Computed values

clean Ge(001) 2×1, reaction Si4H10(g) → Si2H5* + Si2H5* (dissociative adsorption; the two halves go to facing atoms of two dimer rows) at whichever two nearby dimer atoms give the lowest path (bare Ge and bare Ge), A = 2.56 nm² per surface cell by r²SCAN+rVV10 => zero-point correction to the activation barrier (from the adsorbed state) -0.01 eV, zero-point correction to the transition-state energy (relative to the separated reactants) -0.02 eV, zero-point correction to the adsorption energy before reaction -0.01 eV, zero-point correction to the reaction energy (from the separated reactants to the product) 0.01 eV
α-cristobalite SiO2(101) with 4.9 single silanols per nm², reaction O-Ge(OMe)3* + Sb(SiMe3)3 → O-Ge(OMe)2(Sb(SiMe3)2)* + SiMe3(OMe) (ligand swap with a co-reactant; following O-H* + Ge(OMe)4 → O-Ge(OMe)3* + MeOH; the grafted Ge is bonded to one O of the surface), 1.63 nm² cell by r²SCAN+rVV10 => zero-point correction to the activation barrier (from the adsorbed state) -0.02 eV, zero-point correction to the transition-state energy (relative to the separated reactants) -0.02 eV, zero-point correction to the adsorption energy before reaction 0.00 eV, zero-point correction to the reaction energy (from the separated reactants to the separated products) 0.01 eV